{"formula": "unsupported 8-cation-layer Hf₀.₅Zr₀.₅O₂ (100) slab cleaved from the tetragonal P42/nmc phase", "case": "uncapped, 1×2 surface supercell, Hf and Zr each occupying every other cation plane, face indexed on a 3.6 × 3.6 × 5.2 Å lattice", "xc": "r2SCAN+rVV10", "remark": "not checked against measurements; it may have no barrier to the lower form; only metastable", "mean cation q_Bader (cation layer 7 from the higher-E_vac face) [e]": 2.65, "mean cation q_Bader (cation layer 8 from the higher-E_vac face) [e]": 2.61}